Calculated properties

According to RPBE on r2SCAN geometries, Os migration by the vacancy mechanism in Au [Fm-3m] (on Au's site, paired with a vacancy of Au) (remark: not checked against measurements) has a peak energy of the highest impurity–vacancy exchange step, measured from the most strongly bound impurity–vacancy pair of 1.44 eV.